Simulation summary

DFT-r2SCAN predicts that Nb2C (space group P42/mnm) has a volume per atom of 14.3 Å³ per atom.